{"compound": "low-cristobalite SiO2(101) (single-silanol coverage: 4.9 nm⁻²)", "system": "band of the Si-O stretch of OH bonded to Si (mixed with the bend of OH bonded to Si; motion of the slab's own bonds; 6 modes per cell) at the reacting site after the step Hf-O-H* + TiCl4 → Hf-O-TiCl3* + HCl (earlier: HfCl4 binds at O-H and loses Cl as HCl, then H2O replaces the grafted group's Cl with OH, releasing HCl (three times)), 1.6 nm² cell", "method": "PBEsol", "remark": "not checked against measurements; the product may have lower forms", "I_IR per cell (E ⊥ surface) [km/mol]": 180}